An O vacancy with added 2 H (charge +2; 2.0 Å into the amorphous In3GaZn2O8 from the interface; nearest its centre are H at 1.2 Å, O at 1.2 Å and H at 1.3 Å) in a stack of Al2O3 on In3GaZn2O8 (both amorphous) was studied in PBEsol on HSE06 geometries (remark: atoms' shifts narrowly missed their lab check; one small model of the interface; includes a wider rearrangement of the stack; the passivant doesn't stay bonded at the defect), where its initial-state O 1s binding-energy shift caused by the defect (one atom 3.1 Å from the defect's centre) equals 0.14 eV, its initial-state In 3d binding-energy shift caused by the defect (one atom 3.2 Å from the defect's centre) equals 0.49 eV, its initial-state O 1s binding-energy shift caused by the defect (one atom 3.2 Å from the defect's centre) equals 0.60 eV, its initial-state In 3d binding-energy shift caused by the defect (one atom 3.4 Å from the defect's centre) equals 0.49 eV, its initial-state O 1s binding-energy shift caused by the defect (one atom 3.5 Å from the defect's centre) equals 0.43 eV and its initial-state In 3d binding-energy shift caused by the defect (one atom 3.5 Å from the defect's centre) equals 1.14 eV.

Within optB88-vdW//rev-vdW-DF2, the reaction Ta(CH3NCH2)(N(CH3)2)* → Ta(N(CH3)2)* + CH3NCH2* on Al-terminated Al3Ta(110) (remark: this method puts whole depositions too far uphill) is found to have a reaction energy (each species adsorbed separately) of 1.31 eV.